sodalite-type Ca₄Al₆O₁₂S (space group I4̄3m)
functional: HSE
theoretical min. direct gap: 4.95 eV

CdZnBe₃S₅ (space group P2₁)
functional: HSE
theoretical min. direct gap: 4.41 eV